crystal; symmetry; theory; formation enthalpy [eV per atom]
hexagonal Au₂Ga₂Sb; P6₃/mmc, #194; r²SCAN; -0.14
orthorhombic MnNiP₂; Pmc2₁, #26; r²SCAN; -0.49